Computed values

We ran HSE06 on Zn4Tm8Ba5O21 (I4/m) (remark: 4f levels left out) and found that its calculated minimum vertical gap between the valence and conduction bands is 5.03 eV.